Computed values

non-crystalline In–Ga–Zn oxide with [In]:[Ga]:[Zn] = 1:1:2, O atom (bonded to 2 In and 2 Zn; 3.86 Å from the defect) at an O vacancy (charge 0; the missing O was bonded to 2 In and 1 Ga; nearest metals In at 2.0 Å, In at 2.4 Å, Ga at 2.6 Å, Zn at 3.1 Å and In at 3.8 Å); r2SCAN (remark: not checked against measurements; a learned potential made the glass; with the core hole its sign may differ); initial-state O 1s binding-energy shift (relative to its element's mean in the defect-free film): -0.05 eV; initial-state O 1s binding-energy shift (relative to the same atom without the defect): -0.05 eV
non-crystalline In–Ga–Zn oxide with [In]:[Ga]:[Zn] = 2:1:2, O atom (neighbours Zn at 1.98 Å (which has 4 O), Zn at 2.03 Å (4 O), In at 2.18 Å (6 O), In at 2.23 Å (6 O)), pristine, quenched model 2; r2SCAN (remark: not checked against measurements; a learned potential made the glass); initial-state O 1s binding-energy shift (relative to its element's mean in the defect-free film): 0.06 eV
non-crystalline In–Ga–Zn oxide with [In]:[Ga]:[Zn] = 10:1:1, O atom (bonded to 2 In and 1 Zn; 3.66 Å from the defect) at an O vacancy (charge +2; the missing O was bonded to 3 In and 1 Zn; nearest metals Zn at 2.1 Å, In at 2.2 Å, In at 2.3 Å, In at 2.3 Å and Ga at 3.4 Å); r2SCAN (remark: not checked against measurements; a learned potential made the glass; without the cell's charged background, about 0.2 eV higher per unit of positive charge; with the core hole its sign may differ); initial-state O 1s binding-energy shift (relative to its element's mean in the defect-free film): -0.20 eV; initial-state O 1s binding-energy shift (relative to the same atom without the defect): 0.32 eV
amorphous InGaZnO₄ generated with a cooling rate of 270 K/ps, O atom (neighbours Zn at 1.86 Å (which has 3 O), Ga at 1.92 Å (4 O), Zn at 2.14 Å (5 O), In at 2.27 Å (5 O); 3.47 Å from the defect) at an O vacancy (charge +2; the missing O was bonded to 1 In and 2 Zn; nearest metals Zn at 2.6 Å, Zn at 2.7 Å, In at 3.1 Å, Zn at 3.5 Å and Ga at 3.6 Å); r2SCAN (remark: not checked against measurements; a learned potential made the glass; includes a lasting rearrangement of the glass; without the cell's charged background, about 0.2 eV higher per unit of positive charge; with the core hole its sign may differ); initial-state O 1s binding-energy shift (relative to its element's mean in the defect-free film): 0.94 eV; initial-state O 1s binding-energy shift (relative to the same atom without the defect): 0.62 eV
amorphous In-Zn oxide (In:Zn = 1:3), O atom (neighbours Zn at 1.93 Å (which has 4 O), Zn at 1.98 Å (4 O), Zn at 2.05 Å (4 O), In at 2.22 Å (6 O); 2.14 Å from the defect) at an O vacancy (charge +2; the missing O was bonded to 3 In and 1 Zn; nearest metals Zn at 1.7 Å, In at 2.6 Å, In at 2.7 Å, In at 2.8 Å and Zn at 3.2 Å); r2SCAN (remark: not checked against measurements; a learned potential made the glass; includes a lasting rearrangement of the glass; without the cell's charged background, about 0.2 eV higher per unit of positive charge; with the core hole its sign may differ); initial-state O 1s binding-energy shift (relative to its element's mean in the defect-free film): 0.08 eV; initial-state O 1s binding-energy shift (relative to the same atom without the defect): 0.44 eV
amorphous In-Ga-Zn oxide (In:Ga:Zn = 1:1:4), O atom (bonded to 1 In and 3 Zn; 2.70 Å from the defect) at interstitial H (charge -1; as a hydroxyl; nearest metals Zn at 2.5 Å, In at 2.5 Å, Zn at 2.6 Å, Zn at 2.6 Å and In at 2.7 Å); r2SCAN (remark: not checked against measurements; a learned potential made the glass; it may ionize in a larger cell; metals trap two of the electrons, and in HSE06 such forms are almost never as stable as charge +1; includes a lasting rearrangement of the glass; without the cell's charged background, about 0.2 eV higher per unit of positive charge; with the core hole its sign may differ); initial-state O 1s binding-energy shift (relative to its element's mean in the defect-free film): 0.01 eV; initial-state O 1s binding-energy shift (relative to the same atom without the defect): 0.06 eV
non-crystalline In–Ga–Zn oxide with [In]:[Ga]:[Zn] = 1:4:1, O atom (bonded to 1 In and 2 Ga; 2.34 Å from the defect) at interstitial H (charge -1; as a hydroxyl; nearest metals Ga at 2.4 Å, Ga at 2.5 Å, Ga at 2.9 Å, In at 3.1 Å and Ga at 3.3 Å); r2SCAN (remark: not checked against measurements; a learned potential made the glass; metals trap two of the electrons, and in HSE06 such forms are almost never as stable as charge +1; without the cell's charged background, about 0.2 eV higher per unit of positive charge; with the core hole its sign may differ); initial-state O 1s binding-energy shift (relative to its element's mean in the defect-free film): -0.03 eV; initial-state O 1s binding-energy shift (relative to the same atom without the defect): 0.10 eV
non-crystalline In–Ga–Zn oxide with [In]:[Ga]:[Zn] = 1:2:1, O atom (bonded to 1 In and 2 Zn; 3.36 Å from the defect) at interstitial H (charge +1; as a hydroxyl; nearest metals Zn at 2.5 Å, Zn at 2.5 Å, Zn at 2.5 Å, Ga at 3.2 Å and Ga at 3.2 Å); r2SCAN (remark: not checked against measurements; a learned potential made the glass; without the cell's charged background, about 0.2 eV higher per unit of positive charge; with the core hole its sign may differ); initial-state O 1s binding-energy shift (relative to its element's mean in the defect-free film): -0.64 eV; initial-state O 1s binding-energy shift (relative to the same atom without the defect): 0.09 eV
non-crystalline In–Ga–Zn oxide with [In]:[Ga]:[Zn] = 2:1:1, O atom (bonded to 3 In and 1 Zn; 2.83 Å from the defect) at an O vacancy (charge +2; the missing O was bonded to 4 In; nearest metals In at 2.1 Å, In at 2.2 Å, In at 2.6 Å, In at 2.9 Å and In at 3.5 Å); r2SCAN (remark: not checked against measurements; a learned potential made the glass; without the cell's charged background, about 0.2 eV higher per unit of positive charge; with the core hole its sign may differ); initial-state O 1s binding-energy shift (relative to its element's mean in the defect-free film): 0.43 eV; initial-state O 1s binding-energy shift (relative to the same atom without the defect): 0.16 eV
non-crystalline In–Ga–Zn oxide with [In]:[Ga]:[Zn] = 4:1:1, O atom (bonded to 4 In; 2.72 Å from the defect) at an O vacancy holding one H (charge +1; as H on metal; the missing O was bonded to 3 In and 1 Ga; nearest metals In at 2.2 Å, In at 2.3 Å, Zn at 2.8 Å, In at 2.8 Å and Ga at 3.3 Å); r2SCAN (remark: not checked against measurements; a learned potential made the glass; without the cell's charged background, about 0.2 eV higher per unit of positive charge; with the core hole its sign may differ); initial-state O 1s binding-energy shift (relative to its element's mean in the defect-free film): 0.02 eV; initial-state O 1s binding-energy shift (relative to the same atom without the defect): 0.19 eV
amorphous In-Zn oxide (In:Zn = 5:1), O atom (bonded to 3 In; 3.70 Å from the defect) at an O vacancy (charge +2; the missing O was bonded to 2 In and 1 Zn; nearest metals In at 1.9 Å, Zn at 2.0 Å, In at 2.2 Å, In at 3.0 Å and In at 3.2 Å); r2SCAN (remark: not checked against measurements; a learned potential made the glass; the structure isn't a minimum in HSE06; without the cell's charged background, about 0.2 eV higher per unit of positive charge; with the core hole its sign may differ); initial-state O 1s binding-energy shift (relative to its element's mean in the defect-free film): -0.06 eV; initial-state O 1s binding-energy shift (relative to the same atom without the defect): 0.28 eV
amorphous In-Ga-Zn oxide (In:Ga:Zn = 3:1:2), O atom (of a hydroxyl; neighbours Ga at 1.92 Å (which has 5 O), Zn at 2.07 Å (4 O), In at 2.52 Å (5 O); H at 0.992 Å; 0.99 Å from the defect) at interstitial H (charge +1; as a hydroxyl; nearest metals Zn at 2.3 Å, Ga at 2.4 Å, Zn at 2.7 Å, In at 2.8 Å and Ga at 2.9 Å); r2SCAN (remark: not checked against measurements; a learned potential made the glass; without the cell's charged background, about 0.2 eV higher per unit of positive charge; with the core hole its sign may differ); initial-state O 1s binding-energy shift (relative to its element's mean in the defect-free film): 0.74 eV; initial-state O 1s binding-energy shift (relative to the same atom without the defect): 1.11 eV
amorphous Ga-Zn-O with Ga:Zn = 1:1, O atom (bonded to 2 Ga and 1 Zn; 2.24 Å from the defect) at an O vacancy holding one H (charge -1; as H on metal; the missing O was bonded to 2 Ga and 2 Zn; nearest metals Zn at 1.9 Å, Ga at 2.1 Å, Ga at 2.1 Å, Zn at 2.2 Å and Zn at 3.2 Å); r2SCAN (remark: not checked against measurements; a learned potential made the glass; metals trap two of the electrons, and in HSE06 such forms are almost never as stable as charge +1; without the cell's charged background, about 0.2 eV higher per unit of positive charge; with the core hole its sign may differ); initial-state O 1s binding-energy shift (relative to its element's mean in the defect-free film): -0.50 eV; initial-state O 1s binding-energy shift (relative to the same atom without the defect): -0.28 eV
amorphous In-Ga oxide (In:Ga = 1:1), O atom (of a hydroxyl; neighbours Ga at 1.86 Å (which has 4 O), In at 2.14 Å (5 O); H at 1.038 Å; 1.04 Å from the defect) at interstitial H (charge +1; as a hydroxyl; nearest metals Ga at 2.4 Å, In at 2.7 Å, Ga at 2.8 Å, In at 2.9 Å and In at 3.1 Å); r2SCAN (remark: not checked against measurements; a learned potential made the glass; includes a lasting rearrangement of the glass; without the cell's charged background, about 0.2 eV higher per unit of positive charge; with the core hole its sign may differ); initial-state O 1s binding-energy shift (relative to its element's mean in the defect-free film): 0.54 eV; initial-state O 1s binding-energy shift (relative to the same atom without the defect): 0.83 eV
non-crystalline In–Ga–Zn oxide with [In]:[Ga]:[Zn] = 3:1:1, O atom (bonded to 2 In, 1 Ga and 1 Zn; 3.42 Å from the defect) at an O vacancy holding one H (charge +1; as H on metal; the missing O was bonded to 1 In and 3 Zn; nearest metals In at 2.0 Å, Zn at 2.1 Å, Zn at 2.2 Å, Zn at 2.7 Å and Zn at 3.2 Å); r2SCAN (remark: not checked against measurements; a learned potential made the glass; without the cell's charged background, about 0.2 eV higher per unit of positive charge; with the core hole its sign may differ); initial-state O 1s binding-energy shift (relative to its element's mean in the defect-free film): 0.39 eV; initial-state O 1s binding-energy shift (relative to the same atom without the defect): 0.00 eV
non-crystalline In–Ga–Zn oxide with [In]:[Ga]:[Zn] = 5:1:3, O atom (bonded to 2 In and 2 Zn; 2.67 Å from the defect) at an O vacancy holding two H (charge 0; as two H on metals; the missing O was bonded to 2 In and 1 Zn; nearest metals In at 2.1 Å, In at 2.1 Å, Zn at 2.2 Å, In at 3.2 Å and Zn at 3.2 Å); r2SCAN (remark: not checked against measurements; a learned potential made the glass; with the core hole its sign may differ); initial-state O 1s binding-energy shift (relative to its element's mean in the defect-free film): -0.04 eV; initial-state O 1s binding-energy shift (relative to the same atom without the defect): 0.13 eV
non-crystalline In–Ga–Zn oxide with [In]:[Ga]:[Zn] = 2:2:1, O atom (bonded to 2 In and 1 Ga; 3.84 Å from the defect) at interstitial H (charge -1; as a hydroxyl; nearest metals Ga at 2.7 Å, Zn at 2.7 Å, In at 2.9 Å, In at 2.9 Å and In at 3.1 Å); r2SCAN (remark: not checked against measurements; a learned potential made the glass; metals trap two of the electrons, and in HSE06 such forms are almost never as stable as charge +1; without the cell's charged background, about 0.2 eV higher per unit of positive charge; with the core hole its sign may differ); initial-state O 1s binding-energy shift (relative to its element's mean in the defect-free film): 0.20 eV; initial-state O 1s binding-energy shift (relative to the same atom without the defect): -0.04 eV
Ga₂O₃ (amorphous), O atom (bonded to 3 Ga; 2.16 Å from the defect) at interstitial H (charge +1; as a hydroxyl; nearest metals Ga at 2.3 Å, Ga at 2.6 Å, Ga at 2.7 Å, Ga at 2.8 Å and Ga at 2.9 Å); r2SCAN (remark: not checked against measurements; a learned potential made the glass; includes a lasting rearrangement of the glass; without the cell's charged background, about 0.2 eV higher per unit of positive charge; with the core hole its sign may differ); initial-state O 1s binding-energy shift (relative to its element's mean in the defect-free film): 0.74 eV; initial-state O 1s binding-energy shift (relative to the same atom without the defect): 0.31 eV
non-crystalline In–Ga–Zn oxide with [In]:[Ga]:[Zn] = 4:2:3, O atom (bonded to 2 In, 1 Ga and 1 Zn; 3.95 Å from the defect) at interstitial H (charge -1; as a hydroxyl; nearest metals Zn at 2.3 Å, Zn at 2.3 Å, Zn at 2.5 Å, In at 2.7 Å and In at 3.1 Å); r2SCAN (remark: not checked against measurements; a learned potential made the glass; it may ionize in a larger cell; metals trap two of the electrons, and in HSE06 such forms are almost never as stable as charge +1; without the cell's charged background, about 0.2 eV higher per unit of positive charge; with the core hole its sign may differ); initial-state O 1s binding-energy shift (relative to its element's mean in the defect-free film): -0.43 eV; initial-state O 1s binding-energy shift (relative to the same atom without the defect): -0.01 eV
amorphous In-Ga-O with In:Ga = 1:5, O atom (bonded to 3 Ga; 2.48 Å from the defect) at interstitial H (charge -1; as H on metal; nearest metals Ga at 1.6 Å, Ga at 2.0 Å, Ga at 2.4 Å, In at 3.1 Å and Ga at 3.2 Å); r2SCAN (remark: not checked against measurements; a learned potential made the glass; usually not the lowest form at this charge; without the cell's charged background, about 0.2 eV higher per unit of positive charge; with the core hole its sign may differ); initial-state O 1s binding-energy shift (relative to its element's mean in the defect-free film): -0.38 eV; initial-state O 1s binding-energy shift (relative to the same atom without the defect): -0.27 eV
non-crystalline In–Ga–Zn oxide with [In]:[Ga]:[Zn] = 3:2:1, O atom (bonded to 1 In, 2 Ga and 1 Zn; 2.13 Å from the defect) at interstitial H (charge -1; as H on metal; nearest metals In at 1.7 Å, In at 2.0 Å, Ga at 2.6 Å, Ga at 2.7 Å and Ga at 3.5 Å); r2SCAN (remark: not checked against measurements; a learned potential made the glass; usually not the lowest form at this charge; without the cell's charged background, about 0.2 eV higher per unit of positive charge; with the core hole its sign may differ); initial-state O 1s binding-energy shift (relative to its element's mean in the defect-free film): 0.43 eV; initial-state O 1s binding-energy shift (relative to the same atom without the defect): -0.17 eV
non-crystalline In–Ga–Zn oxide with [In]:[Ga]:[Zn] = 1:3:6, O atom (neighbours Ga at 1.89 Å (which has 4 O), Ga at 1.97 Å (3 O), Zn at 2.15 Å (5 O), Zn at 2.18 Å (4 O); 2.55 Å from the defect) at an O vacancy holding one H (charge -1; as H on metal; the missing O was bonded to 2 Ga and 1 Zn; nearest metals Ga at 1.8 Å, Zn at 2.0 Å, Ga at 2.4 Å, Zn at 2.5 Å and Zn at 3.1 Å); r2SCAN (remark: not checked against measurements; a learned potential made the glass; it may ionize in a larger cell; metals trap two of the electrons, and in HSE06 such forms are almost never as stable as charge +1; without the cell's charged background, about 0.2 eV higher per unit of positive charge; with the core hole its sign may differ); initial-state O 1s binding-energy shift (relative to its element's mean in the defect-free film): 0.17 eV; initial-state O 1s binding-energy shift (relative to the same atom without the defect): -0.33 eV
amorphous In-Zn-O with In:Zn = 1:1, O atom (bonded to 3 In and 1 Zn; 2.61 Å from the defect) at an O vacancy holding one H (charge +1; as H on metal; the missing O was bonded to 4 In; nearest metals In at 2.1 Å, In at 2.2 Å, In at 2.8 Å, Zn at 3.2 Å and In at 3.2 Å); r2SCAN (remark: not checked against measurements; a learned potential made the glass; includes a lasting rearrangement of the glass; without the cell's charged background, about 0.2 eV higher per unit of positive charge; with the core hole its sign may differ); initial-state O 1s binding-energy shift (relative to its element's mean in the defect-free film): 0.61 eV; initial-state O 1s binding-energy shift (relative to the same atom without the defect): 0.51 eV
non-crystalline In–Ga–Zn oxide with [In]:[Ga]:[Zn] = 5:1:6, O atom (bonded to 1 In, 1 Ga and 1 Zn; 2.79 Å from the defect) at an O vacancy (charge +2; the missing O was bonded to 1 In, 1 Ga and 2 Zn; nearest metals In at 2.2 Å, Zn at 2.6 Å, Zn at 2.8 Å, Ga at 2.9 Å and Zn at 3.0 Å); r2SCAN (remark: not checked against measurements; a learned potential made the glass; the structure isn't a minimum in HSE06; without the cell's charged background, about 0.2 eV higher per unit of positive charge; with the core hole its sign may differ); initial-state O 1s binding-energy shift (relative to its element's mean in the defect-free film): -0.18 eV; initial-state O 1s binding-energy shift (relative to the same atom without the defect): -0.02 eV
amorphous In-Ga-Zn oxide (In:Ga:Zn = 2:1:3), O atom (bonded to 3 In; to 4 In without the defect; 3.30 Å from the defect) at interstitial H (charge +1; as a hydroxyl; nearest metals Zn at 2.5 Å, In at 2.7 Å, In at 2.7 Å, In at 2.7 Å and Zn at 2.9 Å); r2SCAN (remark: not checked against measurements; a learned potential made the glass; includes a lasting rearrangement of the glass; without the cell's charged background, about 0.2 eV higher per unit of positive charge; with the core hole its sign may differ); initial-state O 1s binding-energy shift (relative to its element's mean in the defect-free film): -0.57 eV; initial-state O 1s binding-energy shift (relative to the same atom without the defect): -0.64 eV
amorphous Ga-Zn-O with Ga:Zn = 2:1, O vacancy holding one H (charge -1; with two electrons trapped on metals); r2SCAN (remark: not checked against measurements; a learned potential made the glass; without the cell's charged background, about 0.2 eV higher per unit of positive charge; with the core hole its sign may differ; some sites include a lasting rearrangement of the glass; most sites are probably less stable than at charge +1); initial-state O 1s binding-energy shift (averaged over the O within 4 Å of the defect, relative to the same atoms without it, mean over 6 sites): -0.09 eV; initial-state O 1s binding-energy shift (averaged over the O within 4 Å of the defect, relative to the same atoms without it, lowest of 6 sites): -0.25 eV; initial-state O 1s binding-energy shift (averaged over the O within 4 Å of the defect, relative to the same atoms without it, highest of 6 sites): 0.19 eV
amorphous In-Ga oxide (In:Ga = 1:2), O atom (bonded to 1 In and 3 Ga; 3.25 Å from the defect) at interstitial H (charge +1; as a hydroxyl; nearest metals Ga at 2.3 Å, In at 2.5 Å, In at 2.5 Å, Ga at 2.7 Å and Ga at 2.9 Å); r2SCAN (remark: not checked against measurements; a learned potential made the glass; without the cell's charged background, about 0.2 eV higher per unit of positive charge; with the core hole its sign may differ); initial-state O 1s binding-energy shift (relative to its element's mean in the defect-free film): -0.06 eV; initial-state O 1s binding-energy shift (relative to the same atom without the defect): 0.29 eV